HSE gives V3W5 [Im-3m] (+1.5% biaxial strain in the (110) plane, other dimensions held) a near-Fermi-level density of states (DOS, window half-width ≈ 0.2 eV) of 0.550 states/eV per atom, an E(ε) − E(0) of 12.03 meV per atom and a mean in-plane stress (negative in compression) of 8.191 GPa. rev-vdW-DF2 predicts that strontium calcium ruthenium silicide (SrCaRu₂Si₂) [P4mm, tetragonal] has a volume of 21 Å3/atom. r²SCAN predicts that lutetium cobalt silicide (LuCoSi) [P4/nmm, tetragonal] has a bulk modulus K of 113 GPa. r²SCAN gives SrCr2C2 [I4/mmm] (+1% biaxial strain in the (001) plane) a lowest Γ-point phonon frequency excluding acoustic modes (imaginary reported as negative) of 73.60 cm⁻¹. GGA-PBEsol predicts that Mg₄BiPN₆ [Cm, monoclinic] has a bulk modulus K of 126 GPa. r2SCAN-L predicts that LaGa3Al2 [P-3m1] has a near-Fermi-level density of states (DOS, window half-width ≈ 0.2 eV) of 0.312 states/eV per atom. HISS gives Hg₃ZnS₃Te [R3m, rhombohedral] a volume of 26 Å3/atom. PET-OMAD-S (machine-learned potential) gives indium aluminum nitride (InAl₃N₄) [Pm, monoclinic] (-2% equibiaxial strain in (010)) a volume of 11 Å3/atom.